Bi2Cu5B4O14 [P-1] was studied in r²SCAN, where its elastic tensor component C24 equals 7.7 GPa, its elastic tensor component C25 equals -7.9 GPa, its elastic tensor component C26 equals -34.8 GPa, its elastic tensor component C34 equals 0.6 GPa, its elastic tensor component C35 equals -8.5 GPa and its elastic tensor component C36 equals -0.3 GPa.
monoclinic RbAg3GeS4 [#11] was studied in r2SCAN+rVV10, where its ⟨q_Bader⟩(Rb) equals 0.86 e, its ⟨q_Bader⟩(Ag) equals 0.36 e, its ⟨q_Bader⟩(Ge) equals 1.40 e and its ⟨q_Bader⟩(S) equals -0.83 e.